Simulation summary

Crystal & Case & Theory & Remark & Result \\
\hline
the reaction Ru(CH2CHCHCH2)* + O* → Ru(CH2CHCHCH)* + OH* on Ru(10-15) & - & optB88-vdW//rev-vdW-DF2 & the same calculation in rev-vdW-DF2 missed its lab check & E$_{a}$ relative to separately adsorbed reactants 1.88 eV \\
NH$_{3}$* + F* → NH$_{2}$* + HF* on Mo(110) predosed to 7.1 F per nm² & 1.12 nm² cell & RPBE//rev-vdW-DF2 & the layer rearranges into a higher form than its reference, and a lower one may exist & E$_{a}$ relative to separately adsorbed reactants 0.99 eV; ΔΔE_TS (covered − clean, each vs. gas phase) 0.56 eV \\
step Al(C$_{2}$H$_{5}$)(ad) + H(ad) → Al(ad) + C$_{2}$H$_{6}$(ad) on the Al termination of RuAl(100) & - & rev-vdW-DF2 & this method missed its lab check; a lower minimum lies just before the saddle & E$_{a}$ relative to separately adsorbed reactants 1.35 eV \\
conversion of surface-bound cyclo[CCH$_{2}$CH$_{2}$CH(O)CHCH$_{2}$CH$_{2}$CH] to cyclo[CCH(O)CH$_{2}$CH$_{2}$CCHCH$_{2}$CH$_{2}$] by O adatoms, with OH* as co-product, on Rh(211) & - & optB88-vdW//rev-vdW-DF2 & the same calculation in rev-vdW-DF2 missed its lab check & E$_{a}$ relative to separately adsorbed reactants 1.63 eV \\